Within r²SCAN with a full core hole, an O atom (of a hydroxyl; neighbours In at 2.12 Å (which has 6 O), In at 2.31 Å (6 O); H at 0.967 Å; 0.97 Å from the defect) at interstitial H (charge +1; as a hydroxyl; nearest metals In at 2.7 Å, Ga at 2.9 Å, In at 2.9 Å, Ga at 3.2 Å and Ga at 3.3 Å) in amorphous In-Ga-Zn oxide (In:Ga:Zn = 1:2:1) (1 eV broadening, energy scale calibrated to ZnO's measured peak) (remark: such values missed their lab check; a learned potential made the glass; includes a lasting rearrangement of the glass) is found to have an oxygen K-edge photoabsorption onset (defined by σ reaching 0.25 Mb) of 533.11 eV, a centre of gravity of the oxygen K-edge X-ray absorption spectrum over 528–548 eV of 539.05 eV, a X-ray absorption peak energy Ep (O K edge, 1st of 2 peaks) of 534.7 eV and an O K-edge NEXAFS peak energy (2nd peak out of 2) of 541.2 eV.
Within r²SCAN with a full core hole, an O atom (neighbours Ga at 1.82 Å (which has 4 O), Zn at 1.98 Å (4 O), In at 2.10 Å (5 O)) in glassy InGaZnO4 (non-defective cell, melt-quench realization 6, spectrum broadened by 1 eV, photon energies calibrated using the experimental ZnO peak) (remark: such values missed their lab check; a learned potential made the glass) is found to have an oxygen K-edge photoabsorption onset (defined by σ reaching 0.25 Mb) of 532.05 eV, a centre of gravity of the oxygen K-edge X-ray absorption spectrum over 528–548 eV of 538.49 eV, a X-ray absorption peak energy Ep (O K edge, 1st of 3 peaks) of 535.1 eV, an O K-edge NEXAFS peak energy (2nd peak out of 3) of 537.2 eV and an energy of the 3rd of 3 peaks in the O K-edge XAS spectrum of 539.8 eV.
Within LAK with a full core hole on r²SCAN geometries, an O atom (neighbours In at 2.07 Å (which has 5 O), In at 2.15 Å (6 O), In at 2.17 Å (5 O)) in amorphous In-Ga-Zn oxide (In:Ga:Zn = 2:1:1) (defect-free, quenched sample 2, 1 eV broadening, energy scale calibrated to ZnO's measured peak) (remark: such values missed their lab check; a learned potential made the glass) is found to have an oxygen K-edge photoabsorption onset (defined by σ reaching 0.25 Mb) of 531.16 eV, a centre of gravity of the oxygen K-edge X-ray absorption spectrum over 528–548 eV of 538.12 eV, a X-ray absorption peak energy Ep (O K edge, 1st of 3 peaks) of 533.2 eV, an O K-edge NEXAFS peak energy (2nd peak out of 3) of 538.2 eV and an energy of the 3rd of 3 peaks in the O K-edge XAS spectrum of 543.6 eV.
An O atom (neighbours Ga at 1.82 Å (which has 4 O), Ga at 1.83 Å (4 O), Zn at 2.06 Å (4 O); 3.9 Å from the defect) at an O vacancy (charge 0; the missing O was bonded to 1 In, 1 Ga and 1 Zn; nearest metals Zn at 1.7 Å, In at 2.0 Å, Ga at 2.6 Å, Zn at 3.2 Å and Ga at 3.6 Å) in amorphous oxide with a metal composition of In:Ga:Zn = 1:3:2 (broadened by 1 eV, energy scale aligned to the experimental peak of ZnO) was studied in LAK with a full core hole on r²SCAN geometries (remark: such values missed their lab check; a learned potential made the glass), where its oxygen K-edge photoabsorption onset (defined by σ reaching 0.25 Mb) equals 532.58 eV, its centre of gravity of the oxygen K-edge X-ray absorption spectrum over 528–548 eV equals 538.62 eV, its X-ray absorption peak energy Ep (O K edge, 1st of 3 peaks) equals 534.6 eV, its O K-edge NEXAFS peak energy (2nd peak out of 3) equals 536.8 eV and its energy of the 3rd of 3 peaks in the O K-edge XAS spectrum equals 540.9 eV.
Within LAK with a full core hole on r²SCAN geometries, an O atom (neighbours Zn at 1.89 Å (which has 4 O), Zn at 1.94 Å (4 O), Zn at 1.98 Å (4 O), Zn at 2.08 Å (4 O)) in amorphous indium zinc oxide with an atomic In:Zn ratio of 1:3 (non-defective cell, melt-quench realization 2, spectrum broadened by 1 eV, photon energies calibrated using the experimental ZnO peak) (remark: such values missed their lab check; a learned potential made the glass) is found to have an oxygen K-edge photoabsorption onset (defined by σ reaching 0.25 Mb) of 532.19 eV, a centre of gravity of the oxygen K-edge X-ray absorption spectrum over 528–548 eV of 538.69 eV, a X-ray absorption peak energy Ep (O K edge, 1st of 3 peaks) of 534.6 eV, an O K-edge NEXAFS peak energy (2nd peak out of 3) of 537.7 eV and an energy of the 3rd of 3 peaks in the O K-edge XAS spectrum of 545.1 eV.
Within r²SCAN with half a core hole, an O atom (neighbours Ga at 1.88 Å (which has 5 O), Ga at 1.91 Å (5 O), Ga at 1.99 Å (5 O)) in glassy Ga2O3 (non-defective cell, melt-quench realization 1, spectrum broadened by 1 eV, photon energies calibrated using the experimental ZnO peak) (remark: such values missed their lab check; a learned potential made the glass) is found to have an oxygen K-edge photoabsorption onset (defined by σ reaching 0.25 Mb) of 532.61 eV, a centre of gravity of the oxygen K-edge X-ray absorption spectrum over 528–548 eV of 539.67 eV, a X-ray absorption peak energy Ep (O K edge, 1st of 3 peaks) of 534.3 eV, an O K-edge NEXAFS peak energy (2nd peak out of 3) of 537.1 eV and an energy of the 3rd of 3 peaks in the O K-edge XAS spectrum of 541.0 eV.
An O atom (neighbours Zn at 1.96 Å (which has 4 O), In at 2.02 Å (4 O), In at 2.12 Å (5 O)) in amorphous oxide with a metal composition of In:Ga:Zn = 5:1:6 (non-defective cell, melt-quench realization 3, spectrum broadened by 1 eV, photon energies calibrated using the experimental ZnO peak) was studied in r²SCAN with a full core hole (remark: such values missed their lab check; a learned potential made the glass), where its oxygen K-edge photoabsorption onset (defined by σ reaching 0.25 Mb) equals 531.01 eV, its centre of gravity of the oxygen K-edge X-ray absorption spectrum over 528–548 eV equals 538.66 eV, its X-ray absorption peak energy Ep (O K edge, 1st of 4 peaks) equals 532.8 eV, its O K-edge NEXAFS peak energy (2nd peak out of 4) equals 536.3 eV, its energy of the 3rd of 4 peaks in the O K-edge XAS spectrum equals 538.7 eV and its E_peak (O K-edge XAS, peak 4 of 4) equals 541.6 eV.
An O atom (neighbours Zn at 1.96 Å (which has 4 O), Zn at 1.98 Å (4 O), In at 2.16 Å (5 O), In at 2.28 Å (6 O)) in amorphous oxide with a metal composition of In:Ga:Zn = 5:1:3 (non-defective cell, melt-quench realization 3, spectrum broadened by 1 eV, photon energies calibrated using the experimental ZnO peak) was studied in LAK with a full core hole on r²SCAN geometries (remark: such values missed their lab check; a learned potential made the glass), where its oxygen K-edge photoabsorption onset (defined by σ reaching 0.25 Mb) equals 531.92 eV, its centre of gravity of the oxygen K-edge X-ray absorption spectrum over 528–548 eV equals 538.26 eV, its X-ray absorption peak energy Ep (O K edge, 1st of 2 peaks) equals 533.8 eV and its O K-edge NEXAFS peak energy (2nd peak out of 2) equals 537.2 eV.
Within r²SCAN with a full core hole, the O atom (of those within 4 Å) whose 1s level changes most at an O vacancy (charge 0) in amorphous In-Ga-Zn oxide (In:Ga:Zn = 4:1:1) (remark: such values missed their lab check; a learned potential made the glass; some sites may ionize in a larger cell; some sites aren't minima in HSE06; some sites include a lasting rearrangement of the glass) is found to have a photon energy at which the O K-edge absorption cross-section rises to 0.25 Mb (mean of 12 sites, 1 eV broadening, calibrated on the experimental ZnO peak) of 531.53 eV, an onset energy E_onset of the O K absorption edge at 0.25 Mb (smallest of 12 site values, 1 eV broadening, calibrated against the measured ZnO peak) of 530.68 eV, a highest O K-edge XAS onset energy among 12 sites (at a cross section of 0.25 Mb, broadened by 1 eV, aligned to the experimental ZnO peak) of 532.29 eV, a standard deviation (1σ) of the O K-edge absorption onset over 12 sites of 0.50 eV, an O K-edge XAS centroid (528–548 eV, 1 eV broadening, calibrated to the measured ZnO peak, averaged over 12 sites) of 538.38 eV and a spectral centre of mass of the O K-edge absorption (528 to 548 eV, 1 eV smearing, calibrated using the measured peak of ZnO, minimum among 12 sites) of 538.10 eV.
An O atom (neighbours Zn at 2.00 Å (which has 4 O), In at 2.05 Å (6 O), In at 2.09 Å (5 O)) in amorphous oxide with a metal composition of In:Ga:Zn = 2:1:2 (non-defective cell, melt-quench realization 3, spectrum broadened by 1 eV, photon energies calibrated using the experimental ZnO peak) was studied in r²SCAN with a full core hole (remark: such values missed their lab check; a learned potential made the glass), where its oxygen K-edge photoabsorption onset (defined by σ reaching 0.25 Mb) equals 530.87 eV, its centre of gravity of the oxygen K-edge X-ray absorption spectrum over 528–548 eV equals 538.44 eV, its X-ray absorption peak energy Ep (O K edge, 1st of 3 peaks) equals 532.1 eV, its O K-edge NEXAFS peak energy (2nd peak out of 3) equals 533.5 eV and its energy of the 3rd of 3 peaks in the O K-edge XAS spectrum equals 536.8 eV.
An O atom (neighbours Ga at 1.83 Å (which has 4 O), Zn at 1.98 Å (4 O), In at 2.14 Å (5 O)) in amorphous oxide with a metal composition of In:Ga:Zn = 1:1:4 (non-defective cell, melt-quench realization 3, spectrum broadened by 1 eV, photon energies calibrated using the experimental ZnO peak) was studied in r²SCAN with a full core hole (remark: such values missed their lab check; a learned potential made the glass), where its oxygen K-edge photoabsorption onset (defined by σ reaching 0.25 Mb) equals 531.95 eV, its centre of gravity of the oxygen K-edge X-ray absorption spectrum over 528–548 eV equals 538.43 eV, its X-ray absorption peak energy Ep (O K edge, 1st of 5 peaks) equals 533.5 eV, its O K-edge NEXAFS peak energy (2nd peak out of 5) equals 535.3 eV, its energy of the 3rd of 5 peaks in the O K-edge XAS spectrum equals 537.7 eV and its E_peak (O K-edge XAS, peak 4 of 5) equals 540.6 eV.
Within r²SCAN with half a core hole, an O atom (neighbours Ga at 1.83 Å (which has 4 O), Ga at 2.06 Å (5 O), In at 2.07 Å (5 O)) in amorphous In-Ga-Zn oxide (In:Ga:Zn = 3:1:1) (defect-free, quenched sample 3, 1 eV broadening, energy scale calibrated to ZnO's measured peak) (remark: such values missed their lab check; a learned potential made the glass) is found to have an oxygen K-edge photoabsorption onset (defined by σ reaching 0.25 Mb) of 531.52 eV, a centre of gravity of the oxygen K-edge X-ray absorption spectrum over 528–548 eV of 538.95 eV, a X-ray absorption peak energy Ep (O K edge, 1st of 3 peaks) of 535.0 eV, an O K-edge NEXAFS peak energy (2nd peak out of 3) of 540.1 eV and an energy of the 3rd of 3 peaks in the O K-edge XAS spectrum of 544.0 eV.